{"compound": "SrPd2Ga2", "space_group": "I4/mmm", "method": "DFT (PBE)", "formation energy [eV/atom]": -0.70}
{"compound": "BaSrTi2O6", "space_group": "I4mm", "method": "DFT (PBE)", "a-axis lattice constant [angstrom]": 5.605}
{"compound": "CsRbV2F10", "space_group": "Pmc21", "method": "PBE+U", "volume per atom [A^3/atom]": 18.2}
{"compound": "HfGe2SiO8", "space_group": "Cmmm", "system": "+1.2% uniaxial strain parallel to [010]", "method": "DFT (PBEsol)", "average electron effective mass [m_e]": 0.33}